DFT results

LAK on r²SCAN geometries run on amorphous Ga-Zn oxide (Ga:Zn = 2:1), O atom (neighbours Ga at 1.86 Å (which has 4 O), Zn at 1.95 Å (3 O), Zn at 2.10 Å (4 O), Zn at 2.13 Å (4 O); 2.48 Å from the defect) at an O vacancy holding one H (charge +1; as H on metal; the missing O was bonded to 2 Ga and 1 Zn; nearest metals Zn at 1.9 Å, Ga at 2.0 Å, Ga at 2.5 Å, Ga at 3.1 Å and Ga at 3.2 Å) (remark: such values missed their lab check; a learned potential made the glass) finished: quadrupole coupling C_Q of ¹⁷O = -2.75 MHz, field-gradient asymmetry η = 0.62
HSE06 on r²SCAN geometries run on non-crystalline Ga-Zn oxide of metal composition Ga:Zn = 1:1, O atom (bonded to 2 Ga and 1 Zn at 1.82 to 2.01 Å), non-defective cell, melt-quench realization 3 (remark: such values missed their lab check; a learned potential made the glass) finished: quadrupole coupling C_Q of ¹⁷O = 5.97 MHz
LAK on r²SCAN geometries run on non-crystalline In-Zn oxide of metal composition In:Zn = 2:1, O atom (bonded to 3 In; 2.98 Å from the defect) at interstitial H (charge -1; as H on metal; nearest metals Zn at 1.7 Å, In at 2.0 Å, Zn at 2.5 Å, In at 3.1 Å and In at 3.3 Å) (remark: such values missed their lab check; a learned potential made the glass; usually not the lowest form at this charge; includes a lasting rearrangement of the glass) finished: quadrupole coupling C_Q of ¹⁷O = 3.19 MHz
LAK on r²SCAN geometries run on a-InGaZnO (In:Ga:Zn = 4:1:1), O atom (bonded to 4 In; 3.80 Å from the defect) at interstitial H (charge -1; as H on metal; nearest metals Zn at 1.7 Å, In at 1.8 Å, Ga at 2.8 Å, In at 3.3 Å and In at 3.4 Å) (remark: such values missed their lab check; a learned potential made the glass; usually not the lowest form at this charge) finished: quadrupole coupling C_Q of ¹⁷O = -1.91 MHz
HSE06 on r²SCAN geometries run on non-crystalline In-Zn oxide of metal composition In:Zn = 1:5, O atom (bonded to 4 Zn at 1.93 to 2.05 Å), non-defective cell, melt-quench realization 6 (remark: such values missed their lab check; a learned potential made the glass) finished: quadrupole coupling C_Q of ¹⁷O = 2.54 MHz
r²SCAN run on non-crystalline In-Zn oxide of metal composition In:Zn = 1:3, O atom (bonded to 4 Zn; 3.84 Å from the defect) at an O vacancy (charge +2; the missing O was bonded to 1 In and 3 Zn; nearest metals Zn at 2.2 Å, Zn at 2.2 Å, In at 2.6 Å, Zn at 2.6 Å and Zn at 3.5 Å) (remark: such values missed their lab check; a learned potential made the glass) finished: quadrupole coupling C_Q of ¹⁷O = -1.34 MHz, field-gradient asymmetry η = 0.88
r²SCAN run on a-InGaZnO4 cooled at a rate of 3 × 10¹² K/s, O atom (bonded to 3 Ga; 2.77 Å from the defect) at an O vacancy holding one H (charge -1; as H on metal; the missing O was bonded to 2 Ga and 2 Zn; nearest metals Ga at 1.6 Å, Zn at 1.7 Å, Zn at 2.0 Å, Ga at 2.5 Å and Zn at 3.4 Å) (remark: such values missed their lab check; a learned potential made the glass; it may ionize in a larger cell; metals trap two of the electrons, and in HSE06 such forms are almost never as stable as charge +1) finished: quadrupole coupling C_Q of ¹⁷O = 6.19 MHz, field-gradient asymmetry η = 0.20
r²SCAN run on a-InGaZnO (In:Ga:Zn = 1:4:1), O atom (bonded to 2 Ga and 1 Zn; 3.91 Å from the defect) at interstitial H (charge -1; as a hydroxyl; nearest metals Ga at 2.3 Å, Ga at 2.4 Å, Ga at 2.6 Å, Ga at 2.7 Å and Ga at 2.8 Å) (remark: such values missed their lab check; a learned potential made the glass; metals trap two of the electrons, and in HSE06 such forms are almost never as stable as charge +1; includes a lasting rearrangement of the glass) finished: quadrupole coupling C_Q of ¹⁷O = 5.59 MHz, field-gradient asymmetry η = 0.25